α-GeSe (space group Pnma), Au on Ge's site by DFT-HSE06 (remark: this charge state isn't settled) -> d_NN(Au–Se) at q = +1 2.52 Å, displacement of Au from the lattice site in charge state +1 1.36 Å
cristobalite-like germanium diselenide (space group #122), gold in an interstitial position by r²SCAN+rVV10 (remark: this charge state isn't settled) -> d_NN(Au–Se) at q = 0 2.54 Å